Q: What does DFT-PBE give for the (010) surface of FeNiGe2 (iron nickel germanide) (Pmn21) (10.9 Å film) (remark: doubtful)?
A: The work function is 4.75 eV.

Q: What does DFT (LDA) give for the B20 nickel monosilicide (001) surface (6.7 Å film)?
A: The work function is 4.84 eV.
In the lab, NiSi (Pnma) shows a work function of 4.82 eV.

Q: What does DFT-PBE give for the CNNb2 (11-20) surface (P3m1) (4.9 Å film)?
A: The work function is 3.99 eV.

Task: estimate the optB88-vdW result for the intermetallic NiFe (11-20) surface (P-6m2) (6.2 Å film).
Answer: work function 4.02 eV

Q: What does DFT-PBEsol give for the (11-20) surface of CaMgSi (calcium magnesium silicide) (P-6m2) (6.9 Å film)?
A: The work function is 3.73 eV.

Task: estimate the PW91 result for a free-standing 2D crystal of Zr3TaTe8 (zirconium tantalum telluride) (P2/m) (2 layers).
Answer: work function 4.65 eV

Q: What does DFT-PBEsol give for the (110) surface of YScN2 (yttrium scandium nitride) (P4/mmm) (9.4 Å film)?
A: The work function is 3.18 eV.

Task: estimate the DFT (r2SCAN) result for the AsCuPY (100) surface (P4/nmm) (7.6 Å film).
Answer: work function 4.02 eV